First-principles data

formula; case; method; remark; result
CH3CCH(ads) on Co(0001); -; rev-vdW-DF2; this method missed its lab check; "chemisorption or physisorption energy (negative if bound) -2.81 eV; formation energy (reference species: CH4(g), H2(g)) 2.02 eV"
neutral Mn atom interacting with a neutral Sr atom in vacuum; lowest electronic state found, classical scattering, repulsive part of the potential, Mn projectile on a stationary Sr target, lab-frame energy; scalar-relativistic r²SCAN; not checked against measurements; "nuclear stopping cross section at 163 eV 292 eV Å²; nuclear stopping cross section at 488 eV 552 eV Å²; nuclear stopping cross section at 1627 eV 1020 eV Å²; nuclear stopping cross section at 4881 eV 1530 eV Å²"